First-principles data

Calculations on Ti4Ga3 (space group P6/mmm) with HSE06 yield a formation energy of -0.47 eV/atom. With r2SCAN, we obtain for Zn4SeTe3 (space group R-3m) (on the lattice of Sn4SeTe3) a minimum optical phonon frequency ω_min at the Γ point (imaginary modes negative) of -85.50 1/cm. With r2SCAN, we obtain for CuNiSn (space group P42/mmc) a unit-cell edge length a of 4.233 Å, a unit-cell parameter c of 5.400 Å, a ρ_calc of 8.272 g/cm3 and a mean nearest-neighbour distance of 2.510 Å. With OFR2, we obtain for TaScO4 (space group I-4m2, tetragonal) (-1.5% uniaxial strain parallel to [001]) an elastic strain energy of 1.354 meV atom⁻¹ and a σ (uniaxial, tension positive) of -1.982 GPa. With PET-OMat-S (machine-learned potential), we obtain for InCoIrSc (space group F-43m, cubic) a minimum optical phonon frequency ω_min at the Γ point (imaginary modes negative) of 145.3 1/cm. With r2SCAN, we obtain for W2Ta2CN3 (space group Pmm2, orthorhombic) a density of states N(E) averaged over approximately EF ± 0.2 eV of 0.312 states/eV per atom. With N12, we obtain for AlGa2ScN4 (space group Pmm2, orthorhombic) a calculated E_gap of 2.73 eV. Calculations on ZnAuRhZr (space group I-4m2, tetragonal) with PBEsol (remark: doubtful: the average over energy may be far from the value at the Fermi level itself, and can even change the other way) yield a density of states N(E) averaged over approximately EF ± 0.2 eV of 0.587 states/eV per atom.